Simulation summary

crystal	symmetry	theory	calculated direct band gap [eV]
Mg5S4Se	I4/mmm	HISS	4.239